Simulation summary

At the DFT-LDA level, Sr3ZnGe3Si2 (P-62m, no. 189) shows a density of states within about 0.2 eV of the Fermi level of 0.353 states/eV per atom.

At the RPA@r2SCAN level, Sr2SI2 (P-3m1, no. 164) shows a formation energy of -2.3 eV/atom.

According to r2SCAN meta-GGA, Cu6InSn (P-6m2) has a phonon-limited resistivity at 300 K of 7 μΩ cm.

According to HSE06 hybrid DFT, the strontium platinum iodide Sr2PtI (P21/m, no. 11) has a formation energy of -1.2 eV/atom.